Calculated properties

compound	case	functional	remark	core-level Co 2p3/2 binding-energy shift (relative to the substrate's own line) [eV]
uncovered (0001) face of cobalt	surface Co atom (bonded to 9 Co, and to Mo of the adsorbate; 0.2 Å below the adsorbate-free surface's top heavy atom) beside reacted MoCl5 (split into Cl4Mo (on Co) and Cl (on Co)), adsorbed at an areal density of 1.19/nm²	RPBE ΔSCF on r2SCAN+rVV10 geometries	its lab check passed, but had no case like this; other products may be lower; about the mean of a spin-split line	0.24